{"formula": "YPtSi", "sg": "#62", "case": "at the r2SCAN equilibrium geometry, lattice constants ordered b < a < c", "xc": "r²SCAN + Boltzmann transport with a constant mean free path", "remark": "this method missed its lab check; a component's sign depends on the scattering that is assumed; so anisotropic that a polycrystal's value can lie far from the mean", "ordinary weak-field Hall coefficient at 295 K (negative if electron-like) (field along a) [×10⁻¹⁰ m³/C]": 4.77, "ordinary weak-field Hall coefficient at 295 K (negative if electron-like) (field along b) [×10⁻¹⁰ m³/C]": -2.00, "ordinary weak-field Hall coefficient at 295 K (negative if electron-like) (field along c) [×10⁻¹⁰ m³/C]": 3.09, "ordinary weak-field Hall coefficient at 295 K (negative if electron-like) (averaged over directions) [×10⁻¹⁰ m³/C]": 1.95}
{"formula": "YZnGa", "sg": "P63/mmc", "case": "r2SCAN structure", "xc": "LAK + Boltzmann transport with a constant relaxation time", "remark": "the same calculation in r2SCAN missed its lab check on Hall coefficients for a constant mean free path; a component's sign depends on the scattering that is assumed", "ordinary weak-field Hall coefficient at 295 K (negative if electron-like) (field along a) [×10⁻¹⁰ m³/C]": 2.23, "ordinary weak-field Hall coefficient at 295 K (negative if electron-like) (field along c) [×10⁻¹⁰ m³/C]": 3.88, "ordinary weak-field Hall coefficient at 295 K (negative if electron-like) (averaged over directions) [×10⁻¹⁰ m³/C]": 2.78}
{"formula": "CaPtAl", "sg": "#62", "case": "at the r2SCAN equilibrium geometry, lattice constants ordered b < a < c", "xc": "r²SCAN + spin-orbit coupling + Boltzmann transport with a constant relaxation time", "remark": "the same calculation in r2SCAN missed its lab check on Hall coefficients for a constant mean free path; the mean Hall coefficient's sign depends on the scattering that is assumed; so anisotropic that a polycrystal's value can lie far from the mean", "ordinary weak-field Hall coefficient at 295 K (negative if electron-like) (field along a) [×10⁻¹⁰ m³/C]": 4.50, "ordinary weak-field Hall coefficient at 295 K (negative if electron-like) (field along b) [×10⁻¹⁰ m³/C]": -7.74, "ordinary weak-field Hall coefficient at 295 K (negative if electron-like) (field along c) [×10⁻¹⁰ m³/C]": 2.53, "ordinary weak-field Hall coefficient at 295 K (negative if electron-like) (averaged over directions) [×10⁻¹⁰ m³/C]": -0.236}
{"formula": "NiPdAs", "sg": "P-62m", "case": "r2SCAN structure", "xc": "r²SCAN + Boltzmann transport with a constant relaxation time", "remark": "this method missed its lab check on Hall coefficients for a constant mean free path", "ordinary weak-field Hall coefficient at 295 K (negative if electron-like) (field along a) [×10⁻¹⁰ m³/C]": 1.76, "ordinary weak-field Hall coefficient at 295 K (negative if electron-like) (field along c) [×10⁻¹⁰ m³/C]": -1.68, "ordinary weak-field Hall coefficient at 295 K (negative if electron-like) (averaged over directions) [×10⁻¹⁰ m³/C]": 0.613}
{"formula": "Li13Sn5", "sg": "#164", "case": "crystal structure from r2SCAN", "xc": "r²SCAN + spin-orbit coupling + Boltzmann transport with a constant relaxation time", "remark": "the same calculation in r2SCAN missed its lab check on Hall coefficients for a constant mean free path; so anisotropic that a polycrystal's value can lie far from the mean", "ordinary weak-field Hall coefficient at 295 K (negative if electron-like) (field along a) [×10⁻¹⁰ m³/C]": 3.85, "ordinary weak-field Hall coefficient at 295 K (negative if electron-like) (field along c) [×10⁻¹⁰ m³/C]": 2.70, "ordinary weak-field Hall coefficient at 295 K (negative if electron-like) (averaged over directions) [×10⁻¹⁰ m³/C]": 3.47}
{"formula": "A15 Mo3Ir", "case": "crystal structure from r2SCAN", "xc": "PBEsol + Boltzmann transport with a constant mean free path", "remark": "the same calculation in r2SCAN missed its lab check; the lattice has imaginary phonons at 295 K in one or more functionals; the mean Hall coefficient's sign depends on the scattering that is assumed", "ordinary weak-field Hall coefficient at 295 K (negative if electron-like) [×10⁻¹⁰ m³/C]": 0.633}
{"formula": "Ti2Cd", "sg": "#139", "case": "crystal structure from r2SCAN", "xc": "PBEsol + Boltzmann transport with a constant relaxation time", "remark": "the same calculation in r2SCAN missed its lab check on Hall coefficients for a constant mean free path; a component's sign depends on the scattering that is assumed", "ordinary weak-field Hall coefficient at 295 K (negative if electron-like) (field along a) [×10⁻¹⁰ m³/C]": 7.82, "ordinary weak-field Hall coefficient at 295 K (negative if electron-like) (field along c) [×10⁻¹⁰ m³/C]": 1.78, "ordinary weak-field Hall coefficient at 295 K (negative if electron-like) (averaged over directions) [×10⁻¹⁰ m³/C]": 5.81}
{"formula": "Hf6PtAl2", "sg": "P-62m", "case": "r2SCAN structure", "xc": "PBEsol + Boltzmann transport with a constant relaxation time", "remark": "the same calculation in r2SCAN missed its lab check on Hall coefficients for a constant mean free path; so anisotropic that a polycrystal's value can lie far from the mean", "ordinary weak-field Hall coefficient at 295 K (negative if electron-like) (field along a) [×10⁻¹⁰ m³/C]": -2.50, "ordinary weak-field Hall coefficient at 295 K (negative if electron-like) (field along c) [×10⁻¹⁰ m³/C]": 10.7, "ordinary weak-field Hall coefficient at 295 K (negative if electron-like) (averaged over directions) [×10⁻¹⁰ m³/C]": 1.91}
{"formula": "ScNi4As2", "sg": "P42/mnm", "case": "r2SCAN structure", "xc": "PBEsol + Boltzmann transport with a constant relaxation time", "remark": "the same calculation in r2SCAN missed its lab check on Hall coefficients for a constant mean free path; the mean Hall coefficient's sign depends on the scattering that is assumed; so anisotropic that a polycrystal's value can lie far from the mean", "ordinary weak-field Hall coefficient at 295 K (negative if electron-like) (field along a) [×10⁻¹⁰ m³/C]": 0.860, "ordinary weak-field Hall coefficient at 295 K (negative if electron-like) (field along c) [×10⁻¹⁰ m³/C]": 4.95, "ordinary weak-field Hall coefficient at 295 K (negative if electron-like) (averaged over directions) [×10⁻¹⁰ m³/C]": 2.22}
{"formula": "Al2NiSc", "sg": "#63", "case": "structure optimized with r2SCAN, axes chosen so that b > c > a", "xc": "LAK + Boltzmann transport with a constant relaxation time", "remark": "the same calculation in r2SCAN missed its lab check on Hall coefficients for a constant mean free path; a component's sign depends on the scattering that is assumed; so anisotropic that a polycrystal's value can lie far from the mean", "ordinary weak-field Hall coefficient at 295 K (negative if electron-like) (field along a) [×10⁻¹⁰ m³/C]": -0.040, "ordinary weak-field Hall coefficient at 295 K (negative if electron-like) (field along b) [×10⁻¹⁰ m³/C]": 2.00, "ordinary weak-field Hall coefficient at 295 K (negative if electron-like) (field along c) [×10⁻¹⁰ m³/C]": 2.35, "ordinary weak-field Hall coefficient at 295 K (negative if electron-like) (averaged over directions) [×10⁻¹⁰ m³/C]": 1.44}
{"formula": "YMoC2", "sg": "#62", "case": "at the r2SCAN equilibrium geometry, lattice constants ordered b < a < c", "xc": "HSE06 + Boltzmann transport with a constant mean free path", "remark": "the same calculation in r2SCAN missed its lab check; the mean Hall coefficient's sign depends on the scattering that is assumed", "ordinary weak-field Hall coefficient at 295 K (negative if electron-like) (field along a) [×10⁻¹⁰ m³/C]": 2.70, "ordinary weak-field Hall coefficient at 295 K (negative if electron-like) (field along b) [×10⁻¹⁰ m³/C]": -6.11, "ordinary weak-field Hall coefficient at 295 K (negative if electron-like) (field along c) [×10⁻¹⁰ m³/C]": 4.79, "ordinary weak-field Hall coefficient at 295 K (negative if electron-like) (averaged over directions) [×10⁻¹⁰ m³/C]": 0.461}
{"formula": "LaHg3", "sg": "P63/mmc", "case": "r2SCAN structure", "xc": "HSE06 + Boltzmann transport with a constant relaxation time", "remark": "the same calculation in r2SCAN missed its lab check on Hall coefficients for a constant mean free path; the mean Hall coefficient's sign depends on the scattering that is assumed", "ordinary weak-field Hall coefficient at 295 K (negative if electron-like) (field along a) [×10⁻¹⁰ m³/C]": -2.68, "ordinary weak-field Hall coefficient at 295 K (negative if electron-like) (field along c) [×10⁻¹⁰ m³/C]": -0.804, "ordinary weak-field Hall coefficient at 295 K (negative if electron-like) (averaged over directions) [×10⁻¹⁰ m³/C]": -2.06}
{"formula": "YMg4Cu", "sg": "#65", "case": "structure optimized with r2SCAN, axes chosen so that b > a > c", "xc": "HSE06 + Boltzmann transport with a constant mean free path", "remark": "the same calculation in r2SCAN missed its lab check; a component's sign depends on the scattering that is assumed; so anisotropic that a polycrystal's value can lie far from the mean", "ordinary weak-field Hall coefficient at 295 K (negative if electron-like) (field along a) [×10⁻¹⁰ m³/C]": -0.372, "ordinary weak-field Hall coefficient at 295 K (negative if electron-like) (field along b) [×10⁻¹⁰ m³/C]": -0.037, "ordinary weak-field Hall coefficient at 295 K (negative if electron-like) (field along c) [×10⁻¹⁰ m³/C]": -4.31, "ordinary weak-field Hall coefficient at 295 K (negative if electron-like) (averaged over directions) [×10⁻¹⁰ m³/C]": -1.57}
{"formula": "MoAl5", "sg": "#182", "case": "crystal structure from r2SCAN", "xc": "PBEsol + Boltzmann transport with a constant relaxation time", "remark": "the same calculation in r2SCAN missed its lab check on Hall coefficients for a constant mean free path; a component's sign depends on the scattering that is assumed", "ordinary weak-field Hall coefficient at 295 K (negative if electron-like) (field along a) [×10⁻¹⁰ m³/C]": -3.72, "ordinary weak-field Hall coefficient at 295 K (negative if electron-like) (field along c) [×10⁻¹⁰ m³/C]": -2.09, "ordinary weak-field Hall coefficient at 295 K (negative if electron-like) (averaged over directions) [×10⁻¹⁰ m³/C]": -3.18}
{"formula": "LaRh3", "sg": "#194", "case": "crystal structure from r2SCAN", "xc": "HSE06 + Boltzmann transport with a constant relaxation time", "remark": "the same calculation in r2SCAN missed its lab check on Hall coefficients for a constant mean free path", "ordinary weak-field Hall coefficient at 295 K (negative if electron-like) (field along a) [×10⁻¹⁰ m³/C]": -1.96, "ordinary weak-field Hall coefficient at 295 K (negative if electron-like) (field along c) [×10⁻¹⁰ m³/C]": 1.82, "ordinary weak-field Hall coefficient at 295 K (negative if electron-like) (averaged over directions) [×10⁻¹⁰ m³/C]": -0.701}
{"formula": "YIr2Si2", "sg": "#129", "case": "crystal structure from r2SCAN", "xc": "LAK + Boltzmann transport with a constant relaxation time", "remark": "the same calculation in r2SCAN missed its lab check on Hall coefficients for a constant mean free path; so anisotropic that a polycrystal's value can lie far from the mean", "ordinary weak-field Hall coefficient at 295 K (negative if electron-like) (field along a) [×10⁻¹⁰ m³/C]": 5.91, "ordinary weak-field Hall coefficient at 295 K (negative if electron-like) (field along c) [×10⁻¹⁰ m³/C]": -1.26, "ordinary weak-field Hall coefficient at 295 K (negative if electron-like) (averaged over directions) [×10⁻¹⁰ m³/C]": 3.52}
{"formula": "TaRhP", "sg": "#62", "case": "at the r2SCAN equilibrium geometry, lattice constants ordered b < a < c", "xc": "r²SCAN + Boltzmann transport with a constant relaxation time", "remark": "this method missed its lab check on Hall coefficients for a constant mean free path", "ordinary weak-field Hall coefficient at 295 K (negative if electron-like) (field along a) [×10⁻¹⁰ m³/C]": -0.759, "ordinary weak-field Hall coefficient at 295 K (negative if electron-like) (field along b) [×10⁻¹⁰ m³/C]": -3.75, "ordinary weak-field Hall coefficient at 295 K (negative if electron-like) (field along c) [×10⁻¹⁰ m³/C]": -0.513, "ordinary weak-field Hall coefficient at 295 K (negative if electron-like) (averaged over directions) [×10⁻¹⁰ m³/C]": -1.67}
{"formula": "Ta3Ru5B2", "sg": "#127", "case": "crystal structure from r2SCAN", "xc": "LAK + Boltzmann transport with a constant relaxation time", "remark": "the same calculation in r2SCAN missed its lab check on Hall coefficients for a constant mean free path; so anisotropic that a polycrystal's value can lie far from the mean", "ordinary weak-field Hall coefficient at 295 K (negative if electron-like) (field along a) [×10⁻¹⁰ m³/C]": -8.51, "ordinary weak-field Hall coefficient at 295 K (negative if electron-like) (field along c) [×10⁻¹⁰ m³/C]": 25.5, "ordinary weak-field Hall coefficient at 295 K (negative if electron-like) (averaged over directions) [×10⁻¹⁰ m³/C]": 2.83}
{"formula": "CaIrSi3", "sg": "I4mm", "case": "r2SCAN structure", "xc": "LAK + Boltzmann transport with a constant mean free path", "remark": "the same calculation in r2SCAN missed its lab check", "ordinary weak-field Hall coefficient at 295 K (negative if electron-like) (field along a) [×10⁻¹⁰ m³/C]": 3.23, "ordinary weak-field Hall coefficient at 295 K (negative if electron-like) (field along c) [×10⁻¹⁰ m³/C]": -0.601, "ordinary weak-field Hall coefficient at 295 K (negative if electron-like) (averaged over directions) [×10⁻¹⁰ m³/C]": 1.95}
{"formula": "La3ZrSb5", "sg": "#193", "case": "crystal structure from r2SCAN", "xc": "LAK + Boltzmann transport with a constant mean free path", "remark": "the same calculation in r2SCAN missed its lab check; without dispersion, so weakly bound layers or chains may lie too far apart; may not be converged; so anisotropic that a polycrystal's value can lie far from the mean", "ordinary weak-field Hall coefficient at 295 K (negative if electron-like) (field along a) [×10⁻¹⁰ m³/C]": 12.1, "ordinary weak-field Hall coefficient at 295 K (negative if electron-like) (field along c) [×10⁻¹⁰ m³/C]": -2.79, "ordinary weak-field Hall coefficient at 295 K (negative if electron-like) (averaged over directions) [×10⁻¹⁰ m³/C]": 7.14}
{"formula": "Sc2Pt", "sg": "#62", "case": "at the r2SCAN equilibrium geometry, lattice constants ordered b < a < c", "xc": "LAK + Boltzmann transport with a constant mean free path", "remark": "the same calculation in r2SCAN missed its lab check; so anisotropic that a polycrystal's value can lie far from the mean", "ordinary weak-field Hall coefficient at 295 K (negative if electron-like) (field along a) [×10⁻¹⁰ m³/C]": -2.26, "ordinary weak-field Hall coefficient at 295 K (negative if electron-like) (field along b) [×10⁻¹⁰ m³/C]": 1.45, "ordinary weak-field Hall coefficient at 295 K (negative if electron-like) (field along c) [×10⁻¹⁰ m³/C]": 2.32, "ordinary weak-field Hall coefficient at 295 K (negative if electron-like) (averaged over directions) [×10⁻¹⁰ m³/C]": 0.503}
{"formula": "Ni2Ga", "sg": "#194", "case": "crystal structure from r2SCAN", "xc": "LAK + Boltzmann transport with a constant mean free path", "remark": "the same calculation in r2SCAN missed its lab check; the lattice has imaginary phonons at 295 K in one or more functionals; a component's sign depends on the scattering that is assumed; so anisotropic that a polycrystal's value can lie far from the mean", "ordinary weak-field Hall coefficient at 295 K (negative if electron-like) (field along a) [×10⁻¹⁰ m³/C]": 0.065, "ordinary weak-field Hall coefficient at 295 K (negative if electron-like) (field along c) [×10⁻¹⁰ m³/C]": 0.862, "ordinary weak-field Hall coefficient at 295 K (negative if electron-like) (averaged over directions) [×10⁻¹⁰ m³/C]": 0.331}
{"formula": "MoZn7", "sg": "Fm-3m", "case": "r2SCAN structure", "xc": "HSE06 + Boltzmann transport with a constant mean free path", "remark": "the same calculation in r2SCAN missed its lab check", "ordinary weak-field Hall coefficient at 295 K (negative if electron-like) [×10⁻¹⁰ m³/C]": -2.57}
{"formula": "NbPt3", "sg": "Pmmn", "case": "axes a < c < b", "xc": "r²SCAN + Boltzmann transport with electron-phonon scattering", "remark": "this method missed its lab check on Hall coefficients for a constant mean free path; so anisotropic that a polycrystal's value can lie far from the mean", "ordinary weak-field Hall coefficient at 295 K (negative if electron-like) (field along a) [×10⁻¹⁰ m³/C]": 12.1, "ordinary weak-field Hall coefficient at 295 K (negative if electron-like) (field along b) [×10⁻¹⁰ m³/C]": 9.43, "ordinary weak-field Hall coefficient at 295 K (negative if electron-like) (field along c) [×10⁻¹⁰ m³/C]": 5.92, "ordinary weak-field Hall coefficient at 295 K (negative if electron-like) (averaged over directions) [×10⁻¹⁰ m³/C]": 9.14, "phonon-limited Hall mobility at 295 K (from the means over directions) [cm²/(V s)]": 25}
{"formula": "Cu3Au-type TiPt3", "case": "crystal structure from r2SCAN", "xc": "PBEsol + Boltzmann transport with a constant relaxation time", "remark": "the same calculation in r2SCAN missed its lab check on Hall coefficients for a constant mean free path; the mean Hall coefficient's sign depends on the scattering that is assumed; may not be converged", "ordinary weak-field Hall coefficient at 295 K (negative if electron-like) [×10⁻¹⁰ m³/C]": 13.5}
{"formula": "Ta2Co", "sg": "I4/mcm", "case": "r2SCAN structure", "xc": "LAK + Boltzmann transport with a constant mean free path", "remark": "the same calculation in r2SCAN missed its lab check", "ordinary weak-field Hall coefficient at 295 K (negative if electron-like) (field along a) [×10⁻¹⁰ m³/C]": 1.36, "ordinary weak-field Hall coefficient at 295 K (negative if electron-like) (field along c) [×10⁻¹⁰ m³/C]": -3.11, "ordinary weak-field Hall coefficient at 295 K (negative if electron-like) (averaged over directions) [×10⁻¹⁰ m³/C]": -0.130}
{"formula": "ordered Mg0.5Cd0.5", "sg": "#51", "case": "at the r2SCAN equilibrium geometry, lattice constants ordered b < a < c", "xc": "r²SCAN + Boltzmann transport with a constant relaxation time", "remark": "this method missed its lab check on Hall coefficients for a constant mean free path", "ordinary weak-field Hall coefficient at 295 K (negative if electron-like) (field along a) [×10⁻¹⁰ m³/C]": 0.496, "ordinary weak-field Hall coefficient at 295 K (negative if electron-like) (field along b) [×10⁻¹⁰ m³/C]": 0.874, "ordinary weak-field Hall coefficient at 295 K (negative if electron-like) (field along c) [×10⁻¹⁰ m³/C]": 1.96, "ordinary weak-field Hall coefficient at 295 K (negative if electron-like) (averaged over directions) [×10⁻¹⁰ m³/C]": 1.11}
{"formula": "MgPt5P", "sg": "#123", "case": "crystal structure from r2SCAN", "xc": "r²SCAN + spin-orbit coupling + Boltzmann transport with a constant relaxation time", "remark": "the same calculation in r2SCAN missed its lab check on Hall coefficients for a constant mean free path", "ordinary weak-field Hall coefficient at 295 K (negative if electron-like) (field along a) [×10⁻¹⁰ m³/C]": 5.90, "ordinary weak-field Hall coefficient at 295 K (negative if electron-like) (field along c) [×10⁻¹⁰ m³/C]": 0.706, "ordinary weak-field Hall coefficient at 295 K (negative if electron-like) (averaged over directions) [×10⁻¹⁰ m³/C]": 4.17}
{"formula": "D019 ZrNi3", "sg": "P63/mmc", "case": "r2SCAN structure", "xc": "r²SCAN + Boltzmann transport with a constant mean free path", "remark": "this method missed its lab check; a component's sign depends on the scattering that is assumed; the bands' parts of the mean Hall coefficient nearly cancel, so unequal scattering could change even its sign; so anisotropic that a polycrystal's value can lie far from the mean", "ordinary weak-field Hall coefficient at 295 K (negative if electron-like) (field along a) [×10⁻¹⁰ m³/C]": -4.53, "ordinary weak-field Hall coefficient at 295 K (negative if electron-like) (field along c) [×10⁻¹⁰ m³/C]": 13.9, "ordinary weak-field Hall coefficient at 295 K (negative if electron-like) (averaged over directions) [×10⁻¹⁰ m³/C]": 1.62}
{"formula": "Sc2AlSi2", "sg": "P4/mbm", "case": "r2SCAN structure", "xc": "LAK + Boltzmann transport with a constant relaxation time", "remark": "the same calculation in r2SCAN missed its lab check on Hall coefficients for a constant mean free path", "ordinary weak-field Hall coefficient at 295 K (negative if electron-like) (field along a) [×10⁻¹⁰ m³/C]": 4.59, "ordinary weak-field Hall coefficient at 295 K (negative if electron-like) (field along c) [×10⁻¹⁰ m³/C]": -4.73, "ordinary weak-field Hall coefficient at 295 K (negative if electron-like) (averaged over directions) [×10⁻¹⁰ m³/C]": 1.48}
{"formula": "LiIrAl2", "sg": "#225", "case": "crystal structure from r2SCAN", "xc": "HSE06 + Boltzmann transport with a constant relaxation time", "remark": "the same calculation in r2SCAN missed its lab check on Hall coefficients for a constant mean free path", "ordinary weak-field Hall coefficient at 295 K (negative if electron-like) [×10⁻¹⁰ m³/C]": 0.703}
{"formula": "NiCo2S4", "sg": "Fd-3m", "case": "r2SCAN structure", "xc": "HSE06 + Boltzmann transport with a constant mean free path", "remark": "the same calculation in r2SCAN missed its lab check", "ordinary weak-field Hall coefficient at 295 K (negative if electron-like) [×10⁻¹⁰ m³/C]": -3.16}